{"formula": "monoclinic HfO2", "sg": "P21/c", "case": "interstitial Mo, net spin 1 μB at charge +5 and 2 μB at charge +4", "xc": "HSE06", "remark": "the spin is unsure; an unsure charge correction", "total mass-weighted distortion ΔQ (+5/+4) [amu^½ Å]": 1.98, "maximum atomic displacement between charge states +5 and +4 [Å]": 0.10}
{"formula": "elemental silicon", "case": "Si vacancy paired with Al on a lattice site (V(Si)–Al(Si)), net spin 1 μB at charge 0 and 2 μB at charge -1", "xc": "HISS", "remark": "the spin is unsure", "total mass-weighted distortion ΔQ (0/-1) [amu^½ Å]": 3.63, "maximum atomic displacement between charge states 0 and -1 [Å]": 0.54}
{"formula": "zinc-blende SiGe", "case": "Mn atom occupying a Si lattice site (Mn(Si)), an ordered alloy, net spin 4 μB at charge -1 and 5 μB at charge -2", "xc": "HISS", "total mass-weighted distortion ΔQ (-1/-2) [amu^½ Å]": 1.67, "maximum atomic displacement between charge states -1 and -2 [Å]": 0.06}
{"formula": "beta-trisilicon tetranitride", "case": "Ir interstitial (Ir(i)), net spin 2 μB at charge +1 and 1 μB at charge 0", "xc": "HSE06", "total mass-weighted distortion ΔQ (+1/0) [amu^½ Å]": 8.08, "maximum atomic displacement between charge states +1 and 0 [Å]": 0.56}